Computed values

* orthorhombic ordered Mg0.5Cd0.25Zn0.25Te (Amm2, #38), In_{Cd}, site fraction 1/4: r2SCAN calculated largest spacing between adjacent energy levels near the Fermi level 1.528 eV, calculated HOMO-LUMO gap 0.000 eV